Simulation summary

- IO2 (P21/c, monoclinic), scheme: MBD, parts: layers: HSE06 without dispersion (on r2SCAN+rVV10's structures) HSE06 exfoliation energy without dispersion correction 4.3 meV/Å²